Simulation summary

Q: What does rev-vdW-DF2 give for Cd4S3Se (Cm)?
A: The E_f is -0.70 eV atom⁻¹.

Task: estimate the DFT-LDA result for Ti4ZrS5Se5 (P3m1) (remark: doubtful: it includes the strain energy of another functional's geometry).
Answer: E_f -1.31 eV atom⁻¹